Computed values

Crystal, Symmetry, Case, Method, Remark, Result
reaction SiH3N(CH3)2* → N(CH3)2* + SiH3* on Si-terminated MnP-type RhSi(011) (axes b < a < c) precovered with 7.6 Cl per nm², -, slab cell with a surface area of 1.58 nm², rev-vdW-DF2, this method missed its lab check on clean surfaces' barriers; any barrier to entering the layer is left out, energy of the activated complex relative to the reactant in the gas phase -0.51 eV
extra C atom at an interstitial site near the amorphous HfO₂/amorphous In₃GaZn₂O₈ interface, -, "0.9 Å into the amorphous In3GaZn2O8 from interface 2, bonded to 3 O at charge +4, bonded to 1 In + 2 O at charge +2", HISS, one site in one model; a metastable level in HSE06; the glass itself may hold the carrier; includes a wider rearrangement of the stack; not converged with the cell's size; the same calculation in HSE06 missed its lab check, thermodynamic charge-state transition energy (+3/+2) measured from the valence band top of amorphous In₃GaZn₂O₈ 2.39 eV
amorphous GaZnO_x (Ga/Zn = 5/1), -, "Zn atom (with a share of the trapped electrons; neighbours O at 1.96, 2.00 and 2.09 Å; nearest metal Ga at 2.45 Å; 3.05 Å from the defect) at interstitial H (charge -1; as a hydroxyl; nearest metals Ga at 2.3 Å, Ga at 2.6 Å, Ga at 2.7 Å, Zn at 3.0 Å and Ga at 3.2 Å)", HSE06 ΔSCF on r2SCAN geometries, "not checked against measurements; a learned potential made the glass; metals trap two of the electrons; includes a lasting rearrangement of the glass; without the cell's charged background, about 0.2 eV higher per unit of positive charge", core-electron binding energy shift ΔCEBE of Zn 2p from the Zn mean in the defect-free film 0.00 eV
Si vacancy near the SiO₂/Si₀.₇₅Ge₀.₂₅(001) interface (Si₀.₇₅Ge₀.₂₅ strained to Si), -, "5.0 Å inside Si₀.₇₅Ge₀.₂₅ measured from interface 1, 1 Ge + 3 Si first neighbours, Fermi energy at the top of the Si₀.₇₅Ge₀.₂₅ valence band, μ_Si referenced to Si", DFT-r2SCAN, one site in one model; not converged with the cell's size; not checked against measurements, defect formation energy E_f for q = +1 3.43 eV; defect formation energy E_f for q = -1 3.40 eV
"MeOH adsorbed on fluorinated anatase TiO2(001), with 4.7 terminal F per nm²", -, "coverage 0.78 per nm², intact", rev-vdW-DF2//r2SCAN+rVV10, not checked against measurements; the real surface's reconstruction is left out, ΔE_ads (negative means binding) -1.07 eV
amorphous Ga-Zn oxide (Ga:Zn = 1:1), -, "O atom (bonded to 2 Ga and 1 Zn; 3.22 Å from the defect) at an O vacancy holding one H (charge +1; as H on metal; the missing O was bonded to 1 Ga and 2 Zn; nearest metals Zn at 2.0 Å, Ga at 2.1 Å, Zn at 2.3 Å, Ga at 2.9 Å and Ga at 3.2 Å)", DFT-r2SCAN, "not checked against measurements; a learned potential made the glass; without the cell's charged background, about 0.2 eV higher per unit of positive charge; with the core hole its sign may differ", "initial-state chemical shift of the O 1s binding energy from its mean in the defect-free film -0.13 eV; O 1s binding energy shift in the initial-state approximation, relative to the same atom without the defect 0.20 eV"
gaseous ScCl2(NiPr2)⁺, -, "doublet, cation of: dichloro(diisopropylamido)scandium", ωB97X-D3(BJ), -, zero-point energy 5.349 eV
3C-SiC, -, "substitutional Cr impurity at the Si site (Cr_Si), 3C polytype, charge 0, spin 1, about Td symmetry, nucleus: C with 4 Si at 1.89 Å, 3.62 Å from the atom with the most spin, mean of 12 alike", DFT-HSE06, -, ¹³C isotropic hyperfine parameter a_iso 0.21 MHz; dipolar ¹³C hyperfine coupling constant T (A∥ = a_iso + 2T) 0.48 MHz; net unpaired spin inside the atomic Voronoi polyhedron 0.000 electrons
wurtzite GaN, P63mc, "Ir on Ga's site, charge +2, atom: N with 1 Ir at 1.93 Å and 3 Ga at 2.02 Å, 1.9 Å from the defect", DFT-r2SCAN, -, ground-state Bader charge of N -1.30 e; N Bader charge variation ΔQ with respect to the perfect lattice 0.31 e
iridium silicide (IrSi), No. 62, bromine trapped by the silicon vacancy, DFT-r2SCAN, "not checked against measurements; the lowest interstitial has a host atom off its site, which may take a high barrier to reach; the small cell strains the interstitial, raising its energy", log₁₀(N_vac/N_host) for a trapped Br fraction of 0.5 at T = 100 °C -71.3; log₁₀(N_vac/N_host) for a trapped Br fraction of 0.5 at T = 400 °C -39.3; log₁₀(N_vac/N_host) for a trapped Br fraction of 0.5 at T = 800 °C -24.5
Ir, No. 225, "Ti_Ir-H_i pair, 108-atom host supercell", PBEsol on rescaled r2SCAN geometries, "not checked against measurements; only an order of magnitude, with no vibrational entropy", "common logarithm of the equilibrium pair formation constant at 100 °C (pairs over the product of unbound solutes, each normalised per host atom, at infinite dilution) 3.0; common logarithm of the equilibrium pair formation constant at 400 °C (pairs over the product of unbound solutes, each normalised per host atom, at infinite dilution) 2.2"
reaction Al(N(CH3)2)2* + ZrCpCl3* → Al(N(CH3)2)2Cl* + ZrCpCl2* on Al-terminated D023-ZrAl3(110), -, -, optB88-vdW//rev-vdW-DF2, this method puts whole depositions too far uphill, ΔEr (each adsorbed species calculated separately) -0.61 eV
"F-covered monoclinic HfO₂(1̄11), 18.3 F atoms/nm²", -, "ligand transfer F* + AlCl(CH3)2 → Cl* + AlF(CH3)2, which hands Cl to a top Hf atom (originally bonded to 5 F and 3 O), 1.31 nm² slab cell", RPBE//r2SCAN+rVV10, "not checked against measurements; the ligand ends on another atom; the starting site has a lower form; the surface is metastable, as it has a lower form", reaction energy from the deepest bound state found to the separated products 0.38 eV
MgAl₂O₄ spinel, No. 227, substitutional Au impurity at the Mg site (Au_Mg), DFT-HSE06, -, "d_min(Au–O), q = -1 2.14 angstrom; Au dopant offset from the lattice site at q = -1 0.02 angstrom"
gas-phase formation of Ti(NH₂)₂I₂ and HI from Ti(NH₂)I₃ and NH₃ by protonolysis, -, -, PW6B95-D3(BJ)//ωB97X-D3(BJ), the same calculation in ωB97M-V missed its lab check on activation energies; the saddle lies below the separated products, enthalpy of the singlet transition state relative to the separated reactants at 298 K 53.5 kJ/mol
C, Fd-3m, "S on C's site, charge -1, spin 1/2, about C2v symmetry, nucleus: C with 3 C at 1.44 to 1.54 Å and 1 S at 1.71 Å, 1.71 Å from the atom with the most spin, mean of 2 alike", PBEsol on HSE06 geometries, probably depends on the cell's size, ¹³C isotropic hyperfine parameter a_iso 4.09 MHz; dipolar ¹³C hyperfine coupling constant T (A∥ = a_iso + 2T) 1.07 MHz; net unpaired spin inside the atomic Voronoi polyhedron 0.018 electrons